{"formula": "bcc Fe(110) surface", "case": "13.8 Å film", "xc": "LDA", "net spin moment [μB/atom]": 2.2}
{"formula": "B20 MnSi(001) surface", "case": "4.5 Å film", "xc": "WC", "net spin moment [μB/atom]": 1.1}